PBEsol+DMFT gives Ir4Ni3Ga (#139) a largest lasting moment of a d shell in the paramagnet of 0.143 μB, a largest instantaneous moment of a d shell of 1.072 μB and a mass enhancement of the quasiparticles of 1.191.
PBEsol+DMFT gives Cr2NbTe6 (#162) (remark: not the ground state) a largest lasting moment of a d shell in the paramagnet of 2.936 μB and a largest instantaneous moment of a d shell of 3.244 μB.
PBEsol+DMFT predicts that Ti7Fe4Co2 (#12) has a largest lasting moment of a d shell in the paramagnet of 0.465 μB, a largest instantaneous moment of a d shell of 1.827 μB and a mass enhancement of the quasiparticles of 1.415.
PBEsol+DMFT gives HfVS3Te (P3m1) (+3% biaxial strain in the (0001) plane) a largest lasting moment of a d shell in the paramagnet of 1.337 μB, a largest instantaneous moment of a d shell of 2.159 μB and a mass enhancement of the quasiparticles of 2.450.
PBEsol+DMFT predicts that nickel germanide (#194) has a largest lasting moment of a d shell in the paramagnet of 0.046 μB, a largest instantaneous moment of a d shell of 0.994 μB and a mass enhancement of the quasiparticles of 1.183.
PBEsol+DMFT predicts that SrMnZnAs (P4/nmm) has a largest lasting moment of a d shell in the paramagnet of 2.477 μB and a largest instantaneous moment of a d shell of 2.953 μB.
PBEsol+DMFT gives GaCoF6 (#148) (at the lattice parameters of CrCoF6) a largest lasting moment of a d shell in the paramagnet of 3.819 μB and a largest instantaneous moment of a d shell of 3.841 μB.
PBEsol+DMFT gives ScCu3O6 (#65) (-1% [010] uniaxial strain) a largest lasting moment of a d shell in the paramagnet of 0.398 μB, a largest instantaneous moment of a d shell of 1.013 μB and a mass enhancement of the quasiparticles of 1.626.
PBEsol+DMFT gives chromium selenide bromide (#12) a largest lasting moment of a d shell in the paramagnet of 3.266 μB and a largest instantaneous moment of a d shell of 3.463 μB.
PBEsol+DMFT gives Ti4CoPd (#123) a largest lasting moment of a d shell in the paramagnet of 0.334 μB, a largest instantaneous moment of a d shell of 1.667 μB and a mass enhancement of the quasiparticles of 1.325.
PBEsol+DMFT gives ZrRuFeSi (#216) a largest lasting moment of a d shell in the paramagnet of 0.009 μB and a largest instantaneous moment of a d shell of 1.643 μB.
PBEsol+DMFT gives Cr2Se2ClI (Pmm2) a largest lasting moment of a d shell in the paramagnet of 3.264 μB and a largest instantaneous moment of a d shell of 3.465 μB.
PBEsol+DMFT predicts that Ta2Hf3CrN6 (C2/m) has a largest lasting moment of a d shell in the paramagnet of 0.289 μB, a largest instantaneous moment of a d shell of 1.704 μB and a mass enhancement of the quasiparticles of 1.149.
PBEsol+DMFT gives CuFe5Se8 (F-43m) a largest lasting moment of a d shell in the paramagnet of 0.696 μB, a largest instantaneous moment of a d shell of 1.895 μB and a mass enhancement of the quasiparticles of 1.659.
PBEsol+DMFT predicts that MnMoP2 (#194) has a largest lasting moment of a d shell in the paramagnet of 1.835 μB, a largest instantaneous moment of a d shell of 2.525 μB and a mass enhancement of the quasiparticles of 4.272.
PBEsol+DMFT predicts that MoMnFeGa (#215) has a largest lasting moment of a d shell in the paramagnet of 0.308 μB and a largest instantaneous moment of a d shell of 1.943 μB.